1. Nb₄AuSiC₂ in P-6m2, hexagonal: PET-MAD-S 1.6 (machine-learned potential) elastic constant C44 96.15 GPa, isotropic Poisson ratio (VRH) 0.331, speed of sound (longitudinal, polycrystalline) 5.707 km/s, polycrystalline transverse sound velocity 2.869 km/s, elastic-constant Debye temperature T_D 393.8 K
2. Hf3Pd2Zn in P4mm: MACE-MPA-0 (machine-learned potential) elastic constant C44 61.30 GPa, isotropic Poisson ratio (VRH) 0.373, speed of sound (longitudinal, polycrystalline) 3.789 km/s, polycrystalline transverse sound velocity 1.707 km/s, elastic-constant Debye temperature T_D 217.5 K